First-principles data

hematite (Fe2O3), (11-20) surface plane, d_slab = 4.7 Å | DFT-PBEsol | total magnetic moment per atom: 1.20 μB per atom
La2NiGaSi2 in Imm2 | DFT-PBEsol | unit cell dimension a: 4.149 angstrom | b: 4.191 angstrom | cell parameter along the c axis: 14.36 angstrom | ρ_calc: 6.150 g cm⁻³ | average nearest-neighbor distance: 2.593 angstrom | minimum distance between any two atoms: 2.297 angstrom